GGA-PBEsol gives SrMgHfPt2 intermetallic (I-4m2) a theoretical band gap of 0.00 eV.

TASK predicts that PdBr3 (C2/m) has a theoretical band gap of 0.00 eV.